At the r2SCAN level, Ca3Al2N4 (P2_1/c, #14) shows a CBM effective mass of 0.43 mₑ.
At the r²SCAN+U level, LaCoB3O7 (Cmme, #67) shows an energy above hull (E_hull) of 0.0 meV/atom and a crystal density of 5.13 g/cm3.
At the r²SCAN shifted to the HSE06 gap level, Ba2B4Se13 (P2_1/c, #14) shows a calculated E_onset − Eg of 0.23 eV, a direct absorption onset at α = 10 μm⁻¹ of 3.01 eV, an α_dir(589 nm) of 0.00 per μm and an ideal solar cell efficiency for a 0.5 μm thick absorber with direct absorption only of 11.6 %.
At the r2SCAN level, AgCu2F6 (P2_1/c, #14) shows a bulk modulus divided by modulus of rigidity of 3.11, a P-wave velocity VP of 4.35 km/s, a transverse wave speed cT of 2.06 km/s, an average acoustic velocity of 2.32 km/s, a ΘD of 297 K and an amorphous limit of the lattice thermal conductivity of 0.87 W/mK.
According to r2SCAN, Cu3O2(SO4) (P2_1, #4) has an energy above hull (E_hull) of 79 meV/atom, a cohesive energy (E_coh) of 4.13 eV atom⁻¹ and a crystal density of 4.76 g/cm3.
According to r2SCAN, CaRh6Sb3As (P-6m2, #187) has an optical dielectric constant (real part, 633 nm) of 7.1 and an imaginary part of the dielectric function at 633 nm of 20.
According to r²SCAN+U, TlIn2NpI6 (R3, #146) has a per-atom electron population of the occupied Np(6d) states of 1.8, a per-atom electron population of the occupied Np(5f) states of 4.2, a Np 5f-band center vs. VBM (occupied states) of -0.91 eV, a per-atom electron population of the occupied I(5p) states of 5.3 and an I 5p-band center vs. VBM (occupied states) of -2.05 eV.
At the r²SCAN+U level, NiSnO3 (R3c) shows an abs(m_spin) on Ni (SOC) of 1.68 Bohr magnetons.
According to r²SCAN + spin-orbit coupling, BiScO3 (Pnma) has a r²SCAN energy gap with spin-orbit interaction of 2.90 eV.
According to HSE06, Tl2CaCuCl6 (P4/mmm, #123) has a largest sphere-integrated Cu moment magnitude of 0.70 Bohr magnetons.
At the r²SCAN+U level, CrTi5(PO4)6 (P1, #1) shows a hole mass mh at 2 degrees from [111] of 5.7 mₑ, a hole mass mh at 18 degrees from [1−10] of 28 mₑ and a hole mass mh at 12 degrees from [01−1] of 36 mₑ.
At the r²SCAN+rVV10 level, La3Pd2Sb4 (C2/m) shows a calculated Eg^SOC of 0.00 eV.
At the r²SCAN+rVV10 shifted to the HSE06 gap level, Cs2Li2USe4 (C2/m, #12) shows a long-wavelength index of refraction of 2.10, an electronic part of the relative permittivity (εel) of 4.42, a real part of the complex refractive index at 589 nm of 2.19, a double refraction at long wavelengths of 0.089, a refractive-index anisotropy at 589 nm of 0.117 and a Vd of 16.
At the r2SCAN level, Mn2PdAu2 (C2/m, #12) shows a per-atom electron population of the occupied Mn(3d) states of 5.4, an EF-referenced center of mass of the occupied Mn 3d partial DOS of -3.64 eV, a per-atom electron population of the occupied Pd(4d) states of 9.5, an EF-referenced center of mass of the occupied Pd 4d partial DOS of -3.10 eV, a per-atom electron population of the occupied Au(5d) states of 9.7 and an EF-referenced center of mass of the occupied Au 5d partial DOS of -5.11 eV.
At the r²SCAN shifted to the HSE06 gap + spin-orbit coupling level, YbCO3 (Pmmn, #59) shows a long-wavelength index of refraction of 2.04, an electronic part of the relative permittivity (εel) of 4.18, a real part of the complex refractive index at 589 nm of 2.20, a double refraction at long wavelengths of 0.132, a refractive-index anisotropy at 589 nm of 0.127 and a Vd of 6.0.
At the r2SCAN level, Sr2CuAg2 (C2/m, #12) shows a stiffness coefficient c44 of 19.2 GPa, a stiffness coefficient c55 of 17.2 GPa, a stiffness coefficient c66 of 17.4 GPa, a stiffness coefficient c15 of -6.7 GPa, a stiffness coefficient c25 of -3.4 GPa and a stiffness coefficient c35 of -6.6 GPa.
At the r2SCAN level, Y2Pt3Zn (Fmmm, #69) shows an absorption cross section per unit volume of a small sphere in water from 400 to 700 nm of 16 μm²/μm³ and an absorption cross section per unit volume of a small sphere in water from 700 to 1350 nm of 7.1 μm²/μm³.
At the r2SCAN level, LaCuGaAl2 (Imm2, #44) shows a calculated bandgap of 0.00 eV.
According to r²SCAN+rVV10, RbAg2TaBr8 (P-1, #2) has a cell volume per atom of 31.9 Å³ per atom.
At the r²SCAN+rVV10 level, C15H10BrClO3S (P-1, #2) shows a Br NQCC (absolute value) of 566 MHz, a highest ν_NQR(Br) of 283 MHz, a Vzz(Cl) of 34.8 ×10²¹ V/m², a Cl-site field-gradient asymmetry parameter of 0.11, a Cl NQCC (absolute value) of 68.7 MHz and a highest ν_NQR(Cl) of 34.4 MHz.
At the r2SCAN level, CaSn2 (Cmmm, #65) shows a Vzz(Ca) of -0.41 ×10²¹ V/m², a Ca-site field-gradient asymmetry parameter of 0.48, a Ca NQCC (absolute value) of 0.401 MHz and a highest ν_NQR(Ca) of 0.084 MHz.
According to r²SCAN+rVV10, Tl3LaNd2Te6 (C2/m) has an enthalpy of formation of -1.28 eV atom⁻¹.
At the r²SCAN+rVV10 level, Ba2GaBi3 (Pmm2, #25) shows an average Bader volume per Ba atom of 31.1 Å³, an average Bader volume per Ga atom of 30.6 Å³ and an average Bader volume per Bi atom of 43.4 Å³.
According to r²SCAN+rVV10, C5H11NO2 (Pnma) has an average C Bader charge of 0.53 e, an average H Bader charge of 0.09 e, an average O Bader charge of -1.29 e and an average N Bader charge of -1.04 e.